[r2SCAN] Al₇BN₈ (Cm), Ta in an interstitial position (Taᵢ), ordered alloy: tantalum Bader net charge at a total defect charge of +5 = 2.56 e, tantalum Bader net charge at a total defect charge of 0 = 1.85 e, tantalum Bader net charge at a total defect charge of -1 = 1.82 e, tantalum Bader net charge at a total defect charge of -2 = 1.58 e
[r2SCAN] germanium substituted for copper at the (101)[010] symmetrical tilt grain boundary in theta-CuAl₂, solute in place of a boundary-plane Cu atom, 1 per 0.92 nm² (remark: not checked against measurements; a lower structure of the clean boundary exists): ΔE_seg from a substitutional site in bulk CuAl₂ (negative = attractive) = -0.08 eV
[HSE06] ZrSiO4 (I41/amd), Y on Zr's site next to Y on Zr's site, charge -1, spin 1/2, about Cs symmetry, nucleus: Y with 8 O at 2.17 to 2.39 Å, part of the defect, 2.34 Å from the atom with the most spin (remark: the isotropic part lacks core polarization): ⁸⁹Y principal hyperfine coupling constant (smallest in magnitude) = 3.45 MHz, intermediate-magnitude principal component of A(⁸⁹Y) = 3.53 MHz, largest-magnitude principal value of the ⁸⁹Y hyperfine tensor = 3.87 MHz
[HSE06] corundum (aluminum(III) oxide), Si at the Al position next to Zr at the Al position (Si_Al–Zr_Al), charge -1, spin 1/2, about C1 symmetry, nucleus: Zr with 6 O at 2.10 to 2.23 Å, part of the defect and with the most spin (remark: hardly checked against measurements for such a metal; this charge is never the stable one; the orbital term is left out, and may be large; the isotropic part lacks core polarization): b(⁹¹Zr) (axial hf coupling, A∥ = a + 2b) = -20.4 MHz
[HSE06 on r²SCAN+rVV10 geometries] cerium-doped rocksalt ZnO, dopant site fraction 4.17%, compensating cation-vacancy site fraction 4.17%, stress-free, Zn₄₄Ce₂O₄₈ SQS supercell, one configuration (remark: the same calculation in r2SCAN+rVV10 missed its lab check): energy relative to the wurtzite phase = 217.8 meV per formula unit
[rev-vdW-DF2] CH₃CHI on Ru(0001) with 1.3 dmpd nm⁻² preadsorbed, 1.59 nm² cell, dmpd: 2,4-dimethylpentadienyl: shortest C-Ru distance (adsorbate C, surface Ru) = 2.09 angstrom, shortest I-Ru distance (adsorbate I, surface Ru) = 2.71 angstrom, maximum C-H bond length within the adsorbate = 1.11 angstrom, internal C-C bond length of the adsorbate = 1.51 angstrom, d_C–I of the adsorbed species = 2.29 angstrom
[LAK on r²SCAN geometries] non-crystalline In–Ga–Zn oxide with [In]:[Ga]:[Zn] = 5:1:3, In atom (bonded to 6 O at 2.09 to 2.42 Å), defect-free, melt-quenched sample 5 (remark: such values missed their lab check, which had only other elements; a learned potential made the glass): ¹¹⁵In C_Q = -229 MHz
[r²SCAN+rVV10] low-cristobalite SiO₂(101) (single-silanol coverage: 4.9 nm⁻²), band of the Si-O stretch of OH bonded to Si (mixed with the motion of the slab's own bonds; the higher in wavenumber of 2 such; 2 modes per cell) at the reacting site after the step O-Ru(C5H5)* + HCOOH → O-Ru(O2CH)* + CpH (earlier: RuCp2 binds at O-H and loses Cp as CpH), cell area 1.6 nm² (remark: such values missed their lab check in r2SCAN+rVV10; the product may have lower forms): minimum harmonic wavenumber among the band's modes = 973 cm^-1, position of the band's highest-lying mode in the harmonic approximation = 991 cm^-1
[RPBE//r²SCAN+rVV10] pristine MgO(100) surface, ligand transfer O* + NbCl5 → O-NbCl4* + Cl*, which hands Cl to a top Mg atom (originally bonded to 5 O), 1.41 nm² surface cell (remark: not checked against measurements; a higher saddle may lie on the way; the ligand ends on another atom; the saddle may be that of another motion): activation energy Ea, referenced to the adsorbed state = 1.13 eV, ETS relative to the separated reactants = 0.12 eV, reverse activation barrier, Ea,rev = 0.03 eV
[RPBE//rev-vdW-DF2] reaction Ti(N(CH3)2)3Cp(g) + 2 SiH3N(CH3)2(g) → TiSi2(s) + CpH(g) + 3 HN(CH3)2(g) + 2 CH3NCH2(g) + 2 H2(g) (remark: this method missed its lab check, putting depositions too far uphill): reaction energy (electronic) = 2.06 eV, ΔG at 200 °C with each gas at 1 bar = -1.41 eV, ΔG at 300 °C with each gas at 1 bar = -2.09 eV, ΔG at 400 °C with each gas at 1 bar = -2.77 eV
[PBEsol on HSE06 geometries] monoclinic gallium sesquioxide, Li at the Ga position next to Sn at the Ga position (Li_Ga–Sn_Ga), charge +1, spin 1, on the Ga site with 4 O at a mean 1.84 Å and the Ga site with 6 O at a mean 2.00 Å, about Cs symmetry, nucleus: Ga with 4 O at 1.81 to 1.89 Å, 1.89 Å from the atom with the most spin, mean of 2 alike: spin density integrated over the atom's Voronoi cell = -0.004 electrons
[r²SCAN on r²SCAN+rVV10 geometries] bare Rh(111) surface, O atom (in CH2O; bonded to C, and to 2 Rh of the surface) of the adsorbed product of the step OMe* → H2C=O* + H* (earlier: OMe is adsorbed alone), at a coverage of 1.01/nm² (remark: the product may have lower forms): ground-state Bader charge of O = -0.99 e, q_Bader(O) with the core hole (hole charge included) = -0.70 e, ΔN_Bader of the adsorbate (core-hole state minus ground state, overestimates charge transfer) = 0.77
[HSE06] m-HfO₂(001)/a-SiO₂ heterostructure, Hf atom (bonded to 6 O at 2.07 to 2.37 Å; 2.0 Å from the defect's centre; 4.2 Å into the monoclinic HfO2 from the interface) at an O vacancy (charge -2; 5.9 Å into the monoclinic HfO2 from the interface) in a stack (remark: one small model of the interface): q_IAO(Hf) in the ground state = 1.05 e
[r2SCAN] β-Ga₂O₃:Y (C2/m, [Y] = 6.3×10²⁰ cm⁻³, on 1.67% of Ga sites), r2SCAN cell dimensions of the dopant-free crystal, periodic neutral dopants on 6-coordinate sites with O ligands, spin-orbit effects excluded (remark: not checked against measurements): doped-to-undoped conduction band velocity ratio at the filling level for one electron per dopant, corrected for supercell band folding = 0.99, conduction-band spectral weight after unfolding, at the energy one electron per impurity atom would reach = 97 %, Y character of the CB (at EF for 1 e⁻ per dopant) = 0.3 %, pre-doping CB weight on the replaced atom at EF for 1 e⁻ per dopant = 0.9 %
[binary-encounter-Bethe (BEB) theory on G0W0 levels//ωB97X-D3(BJ)] gaseous CF3SO3H, name: trifluoromethanesulfonic acid (remark: this method missed its lab check): peak total electron-impact ionisation cross-section = 11.8 Å²
[HSE06] 4H-carborundum, Ga at the Si position next to Mg at the Si position (Ga_Si–Mg_Si), 4H polytype, charge -1, spin 1, on the hexagonal site of Si and the quasi-cubic site of Si, about C1 symmetry, nucleus: Si with 4 C at 1.85 to 1.89 Å, 3.76 Å from the atom with the most spin (remark: the ground state is unsure): spin density integrated over the atom's Voronoi cell = 0.002 electrons, l = 0 projected spin population in the atom's PAW sphere = -0.003 electrons, site-projected net spin of p character (PAW sphere) = -0.006 electrons, Nd↑ − Nd↓ in the atom's PAW sphere = 0.010 electrons
[PBEsol ΔSCF on r²SCAN+rVV10 geometries] HfO₂(1̄11) (monoclinic, hydroxylated, 2.3 terminal OH nm⁻² + 2.3 bridging OH nm⁻²), surface O atom (bonded to 2 Hf, and to Zn of the adsorbate; 0.7 Å below the adsorbate-free surface's top heavy atom) beside the adsorbed product of the step O-ZnEt* + H2O → O-Zn(OH)* + C2H6 (earlier: ZnEt2 binds at O-H and loses Et as C2H6), at a coverage of 0.76/nm² (remark: its lab check passed, but had no case like this; the product may have lower forms): binding energy Eb of the oxygen 1s level with respect to the vacuum level of the surface without adsorbates (calibrated to one measured line) = 534.89 eV, O 1s binding energy shift relative to the substrate peak = -0.46 eV
[HSE06 on r²SCAN geometries] amorphous InZnO_x (In/Zn = 2/1), O atom (bonded to 4 In; 3.98 Å from the defect) at two interstitial H from a split H2 (charge 0; as one H on metal and a hydroxyl; the metals nearest to either H are Zn at 1.8 Å, In at 2.0 Å, Zn at 2.5 Å, In at 2.6 Å and In at 2.6 Å) (remark: such values missed their lab check; a learned potential made the glass): C_Q(¹⁷O) = -2.25 MHz
[r²SCAN on r²SCAN+rVV10 geometries] GaN(0001), with OH on three in four of the top Ga atoms and H2O on the rest, surface O atom (bonded to 2 H and Ga; donating 2 H bonds to O; level with the adsorbate-free surface's top heavy atom; one of 2 alike) beside the adsorbed product of the step O-H* + ZnEt2 → O-ZnEt* + C2H6, coverage 0.95 per nm² (remark: the slab has an unscreened polarization field; the surface is metastable, as it has a lower form; the product may have lower forms): ground-state Bader charge of O = -1.34 e, q_Bader(O) with the core hole (hole charge included) = -0.84 e, CLS_max − CLS_min for O 1s over like atoms (initial state) = 0.08 eV
[optB88-vdW//rev-vdW-DF2] iodine adatom on iodine-precovered iridium (111) (4.8 × 10¹⁴ preadsorbed atoms/cm²), surface cell area 1.03 nm² (remark: the same calculation in rev-vdW-DF2 missed its lab check on clean surfaces): adsorption energy E_ads (negative = bound) = -2.34 eV, adsorption energy relative to that on the clean surface (positive = destabilized) = 0.67 eV
[r²SCAN+rVV10] rock salt-type AlN:Li,Ta (12.5% Li, 12.5% Ta, relative to all cations), stress-free, Al₃₆Li₆Ta₆N₄₈ SQS supercell, one configuration: volume per cation site = 17.42 Å3
[r²SCAN+rVV10] pristine Mo(110), band of the Mo-C stretch of C bonded to three Mo, O and W (the lower in wavenumber of 2 such; one mode per cell) at the reacting site after the step W(CO)6 → W(CO)5* + CO*, cell area 1.1 nm² (remark: such values missed their lab check in r2SCAN+rVV10; the product may have lower forms): harmonic vibrational frequency = 341 cm^-1
[LDA on r²SCAN+rVV10 geometries] (0001)-oriented wurtzite AlN between short-circuited titanium-terminated TiN(111) electrodes, 8 cation planes thick, rock-salt TiN strained to fit the film, abrupt single-domain model, with 1 N added for each outermost cation at its top interface, polarized away from the top interface (remark: the same calculation in HSE06 missed its lab check; an electrode reconstructed): Φn (P pointing away from the interface) = 3.49 eV, EC − EF at the interface that the polarisation points towards = 2.33 eV, hole Schottky barrier height with polarization pointing away from the interface = 0.80 eV, hole barrier height for polarization directed toward the interface = 1.96 eV
[r2SCAN] OsAl (Pm3̄m), Cd at the Os position (Cd_Os) (remark: not checked against measurements): dissolution energy of Cd with elemental bulk Cd and Os as reference states = 1.05 eV